Computed values

Ti5Ga4 in P63/mcm; DFT (r2SCAN); density of states within about 0.4 eV of the Fermi level: 0.988 states/eV per atom
Ti4Pt3NiSi8 in Pm, neutral V_{Ti} defect (next to 2 Pt and 6 Si), 32-site supercell; DFT (PBE); density of states within about 0.4 eV of the Fermi level: 0.585 states/eV per atom